Simulation summary

Task: estimate the HSE06 with spin-orbit coupling result for BiSbC₃H₆Te₂Cl₂ [Pm].
Answer: offset of the smallest direct gap above the band gap from the HSE06 hybrid functional with spin-orbit interaction 0.00 eV

Q: What does HSE06 with spin-orbit coupling give for Bi₅Sb₃C₆H₁₂Te₁₀Cl₄ [P1]?
A: The offset of the smallest direct gap above the band gap from the HSE06 hybrid functional with spin-orbit interaction is 0.01 eV.